Calculated properties

With r²SCAN+rVV10, we obtain for one adsorbed Ni atom on an Al(100) substrate (remark: this method missed its lab check on metal adatoms; one such structure, met by chance) an adsorption energy vs. the gas-phase atom in the incorporated or restructured geometry of -5.519 eV.